r2SCAN+rVV10 run on wurtzite AlN with Zn on 4.17% of the cation sites and Sn on 4.17% of the cation sites, stress-free, one quasi-random Al44Zn2Sn2N48 cell, single domain (remark: not checked against measurements) finished: e33 = 1.49 C m⁻², e31 = -0.60 C m⁻², e15 = -0.34 C m⁻², e31,f = -1.02 C m⁻²
r2SCAN run on HZO (P21, monoclinic), C atom occupying a Hf lattice site, ordered alloy finished: number of unpaired electrons (q = +4) = 0.0, number of unpaired electrons (q = +3) = 1, number of unpaired electrons (q = +1) = 1, number of unpaired electrons (q = 0) = 0.0, number of unpaired electrons (q = -2) = 0.0, number of unpaired electrons (q = -3) = 1
r2SCAN+rVV10 run on bare (110) face of tungsten, (cyclopentadienyl)tris(dimethylamido)hafnium adsorbed on a full inhibitor layer of bis(dimethylamino)dimethylsilane (bound by SiMe2(NMe2)2 → SiC4H12N* + C2H6N*; 1.3 per nm²), less one molecule per cell,, slab cell with a surface area of 1.48 nm² (remark: not checked against measurements) finished: energy of molecular adsorption, with negative values meaning bound = -2.18 eV
optB88-vdW//rev-vdW-DF2 run on scission of surface-bound CHCHCCCHCHCC into surface-bound CCCHCHCC and C2H2 on the Al/Ir termination of IrAl(110) (remark: the same calculation in rev-vdW-DF2 missed its lab check) finished: intrinsic activation energy of the surface step, from the adsorbed reactant = 1.53 eV